Calculated properties

[r2SCAN + SOC] Ba2P7Cl (#11), mobile holes (h⁺): maximum S²σ/τ at 300 K = 13 ×10¹⁰ W/(m K² s), maximum S²σ/τ at 600 K = 29 ×10¹⁰ W/(m K² s), maximum S²σ/τ at 900 K = 36 ×10¹⁰ W/(m K² s)
[r2SCAN + SOC] IrSbSe4 (#12), mobile holes (h⁺) (remark: The undoped crystal's own electrons and holes change the coefficient by 10 μV/K or more up to 10¹⁸ per cm³ at 600 K and up to 10¹⁹ at 900 K, and the second set's often at heavier doping and lower temperature too. Those values hang on the gap, and on giving electrons and holes the same relaxation time. r2SCAN usually makes a gap too narrow. HSE06 gives these bands a gap of 0.95 eV): maximum PF/τ at 300 K with a Seebeck coefficient of at least 100 μV/K in magnitude = 7.2 ×10¹⁰ W/(m K² s)
[HSE06 + SOC] Al2SrSi2 (#164), CB electrons: maximum PF/τ at 600 K with a Seebeck coefficient of at least 100 μV/K in magnitude = 35 ×10¹⁰ W/(m K² s), maximum PF/τ at 900 K with a Seebeck coefficient of at least 100 μV/K in magnitude = 64 ×10¹⁰ W/(m K² s)
[r2SCAN + SOC] orthorhombic RuTe2, mobile holes (h⁺) (remark: The undoped crystal's own electrons and holes change the coefficient by 10 μV/K or more up to 10¹⁸ per cm³ at 600 K and up to 10¹⁹ at 900 K, and the second set's often at heavier doping and lower temperature too. Those values hang on the gap, and on giving electrons and holes the same relaxation time. r2SCAN usually makes a gap too narrow. HSE06 gives these bands a gap of 0.97 eV): maximum PF/τ at 600 K with a Seebeck coefficient of at least 100 μV/K in magnitude = 14 ×10¹⁰ W/(m K² s)
[HSE06 + SOC] Ga2Mg2S5 (#164), CB electrons: maximum S²σ/τ at 300 K = 5.3 ×10¹⁰ W/(m K² s), maximum S²σ/τ at 600 K = 21 ×10¹⁰ W/(m K² s), maximum S²σ/τ at 900 K = 45 ×10¹⁰ W/(m K² s)
[HSE06 + SOC] Sb2S3 (R-3m), holes: maximum S²σ/τ at 300 K = 24 ×10¹⁰ W/(m K² s), maximum S²σ/τ at 600 K = 66 ×10¹⁰ W/(m K² s), maximum S²σ/τ at 900 K = 97 ×10¹⁰ W/(m K² s)
[r2SCAN + SOC] stannite-type HgCu2GeS4, CB electrons (remark: The undoped crystal's own electrons and holes change the coefficient by 10 μV/K or more up to 10¹⁸ per cm³ at 600 K and up to 10¹⁹ at 900 K, and the second set's often at heavier doping and lower temperature too. Those values hang on the gap, and on giving electrons and holes the same relaxation time. r2SCAN usually makes a gap too narrow. HSE06 gives these bands a gap of 1.09 eV): maximum PF/τ at 300 K with a Seebeck coefficient of at least 100 μV/K in magnitude = 1.1 ×10¹⁰ W/(m K² s), maximum PF/τ at 600 K with a Seebeck coefficient of at least 100 μV/K in magnitude = 3.2 ×10¹⁰ W/(m K² s)
[HSE06 + SOC] Sr3LaP3 (P213), holes: maximum PF/τ at 300 K with a Seebeck coefficient of at least 100 μV/K in magnitude = 5.9 ×10¹⁰ W/(m K² s)
[HSE06 + SOC] Rb2Si4O9 (#176), CB electrons: maximum S²σ/τ at 300 K = 2.8 ×10¹⁰ W/(m K² s), maximum S²σ/τ at 600 K = 7.5 ×10¹⁰ W/(m K² s), maximum S²σ/τ at 900 K = 14 ×10¹⁰ W/(m K² s)
[r2SCAN + SOC] Zn2InTaN4 (Pmn21), holes: maximum PF/τ at 300 K with a Seebeck coefficient of at least 100 μV/K in magnitude = 7.2 ×10¹⁰ W/(m K² s)
[r2SCAN + SOC] VGaO4 (#12), CB electrons: maximum S²σ/τ at 300 K = 40 ×10¹⁰ W/(m K² s), maximum S²σ/τ at 600 K = 49 ×10¹⁰ W/(m K² s), maximum S²σ/τ at 900 K = 47 ×10¹⁰ W/(m K² s)
[HSE06 + SOC] Ti2ReB2 (P4/mbm), holes: maximum S²σ/τ at 300 K = 1.9 ×10¹⁰ W/(m K² s), maximum S²σ/τ at 600 K = 5.7 ×10¹⁰ W/(m K² s), maximum S²σ/τ at 900 K = 9.2 ×10¹⁰ W/(m K² s)
[r2SCAN + SOC] W4Zn3MgO16 (#3), CB electrons: maximum S²σ/τ at 300 K = 5.8 ×10¹⁰ W/(m K² s), maximum S²σ/τ at 600 K = 14 ×10¹⁰ W/(m K² s), maximum S²σ/τ at 900 K = 18 ×10¹⁰ W/(m K² s)
[HSE06 + SOC] SnZn2GeP4 (#82), mobile holes (h⁺): maximum PF/τ at 300 K with a Seebeck coefficient of at least 100 μV/K in magnitude = 14 ×10¹⁰ W/(m K² s)
[r2SCAN + SOC] antifluorite Mg2Ge (Fm-3m), electrons (remark: The undoped crystal's own electrons and holes change the coefficient by 10 μV/K or more up to 10¹⁹ per cm³ at 600 K and up to 10¹⁹ at 900 K, and the second set's often at heavier doping and lower temperature too. Those values hang on the gap, and on giving electrons and holes the same relaxation time. r2SCAN usually makes a gap too narrow. HSE06 gives these bands a gap of 0.44 eV): maximum S²σ/τ at 300 K = 7.3 ×10¹⁰ W/(m K² s), maximum S²σ/τ at 600 K = 29 ×10¹⁰ W/(m K² s), maximum S²σ/τ at 900 K = 65 ×10¹⁰ W/(m K² s)
[HSE06 + SOC] Rb2Bi2Se3O9F2 (#8), mobile holes (h⁺): maximum S²σ/τ at 300 K = 7.8 ×10¹⁰ W/(m K² s), maximum S²σ/τ at 600 K = 11 ×10¹⁰ W/(m K² s), maximum S²σ/τ at 900 K = 11 ×10¹⁰ W/(m K² s)
[HSE06 + SOC] AlGaS3 (#9), mobile holes (h⁺): maximum S²σ/τ at 300 K = 13 ×10¹⁰ W/(m K² s), maximum S²σ/τ at 600 K = 26 ×10¹⁰ W/(m K² s), maximum S²σ/τ at 900 K = 33 ×10¹⁰ W/(m K² s)
[r2SCAN + SOC] Nb4SrBaO12 (#123), CB electrons: maximum S²σ/τ at 300 K = 24 ×10¹⁰ W/(m K² s), maximum S²σ/τ at 600 K = 64 ×10¹⁰ W/(m K² s), maximum S²σ/τ at 900 K = 100 ×10¹⁰ W/(m K² s)
[r2SCAN + SOC] Nd2O2CN2 (#164), CB electrons: maximum S²σ/τ at 300 K = 16 ×10¹⁰ W/(m K² s), maximum S²σ/τ at 600 K = 33 ×10¹⁰ W/(m K² s), maximum S²σ/τ at 900 K = 45 ×10¹⁰ W/(m K² s)
[HSE06 + SOC] TiHfSe4 (#10), mobile holes (h⁺): maximum PF/τ at 300 K with a Seebeck coefficient of at least 100 μV/K in magnitude = 4.8 ×10¹⁰ W/(m K² s)
[HSE06 + SOC] CsNa2Be6B5O15 (#5), CB electrons: maximum S²σ/τ at 300 K = 3.2 ×10¹⁰ W/(m K² s), maximum S²σ/τ at 600 K = 8.5 ×10¹⁰ W/(m K² s), maximum S²σ/τ at 900 K = 14 ×10¹⁰ W/(m K² s)
[r2SCAN + SOC] PrKO2 (#166), mobile holes (h⁺): maximum S²σ/τ at 300 K = 35 ×10¹⁰ W/(m K² s), maximum S²σ/τ at 600 K = 41 ×10¹⁰ W/(m K² s), maximum S²σ/τ at 900 K = 41 ×10¹⁰ W/(m K² s)
[r2SCAN + SOC] HgAl2Te4 (I-4), electrons: maximum S²σ/τ at 300 K = 7.8 ×10¹⁰ W/(m K² s), maximum S²σ/τ at 600 K = 22 ×10¹⁰ W/(m K² s), maximum S²σ/τ at 900 K = 37 ×10¹⁰ W/(m K² s)
[HSE06 + SOC] RhScLa2O6 (#14), mobile holes (h⁺): maximum S²σ/τ at 300 K = 9.5 ×10¹⁰ W/(m K² s), maximum S²σ/τ at 600 K = 15 ×10¹⁰ W/(m K² s), maximum S²σ/τ at 900 K = 17 ×10¹⁰ W/(m K² s)